Calculated properties

Task: estimate the HSE result for Al4Ru5IrMo2 (I4/mmm).
Answer: density of states within about 0.4 eV of the Fermi energy 0.339 states/eV per atom and enthalpy of mixing ΔH_mix from the P4/mmm end members MoIr3Al2 and MoRu3Al2 -22.93 meV per atom

Task: estimate the HSE result for Ga3InAs2N2 (Pm).
Answer: density of states within about 0.4 eV of the Fermi energy 0.045 states/eV per atom and enthalpy of mixing ΔH_mix from the Pm end members InGa3As4 and InGa3N4 244.5 meV per atom

Q: What does HSEsol give for Zr4ZnGa (I422)?
A: The density of states within about 0.4 eV of the Fermi energy is 0.612 states/eV per atom.

Q: What does r²SCAN+rVV10 give for CoZn3N (P4/mmm)?
A: The density of states within about 0.4 eV of the Fermi energy is 0.329 states/eV per atom, the spin polarization ratio near the Fermi energy is -21.92 % and the highest spin magnetic moment among all atomic sites is 0.876 Bohr magnetons.

Q: What does optB86b-vdW give for FeSn4 (I4/mmm)?
A: The density of states within about 0.4 eV of the Fermi energy is 0.618 states/eV per atom.

Task: estimate the rVV10 result for Ge2STe2Se (Cm).
Answer: density of states within about 0.4 eV of the Fermi energy 0.407 states/eV per atom, highest Γ-point phonon frequency of the simulation cell 348.2 1/cm and enthalpy of mixing ΔH_mix from the Cm end members Ge2SSe3 and Ge2STe3 5.878 meV per atom

Q: What does GGA-PBEsol give for Ru2ZrHfSb2 (P-4m2)?
A: The density of states within about 0.4 eV of the Fermi energy is 1.059 states/eV per atom, the highest Γ-point phonon frequency of the simulation cell is 205.8 1/cm and the enthalpy of mixing ΔH_mix from the F-43m end members HfRuSb and ZrRuSb is -0.442 meV per atom.

Task: estimate the GGA-PBEsol result for ZrNbRuN3 (P6322).
Answer: density of states within about 0.4 eV of the Fermi energy 0.540 states/eV per atom, Hill shear modulus 123.2 GPa, VRH-averaged elastic modulus E 323.3 GPa, elastic stiffness constant C11 402.4 GPa, elastic stiffness constant C12 209.6 GPa and elastic stiffness constant C13 192.8 GPa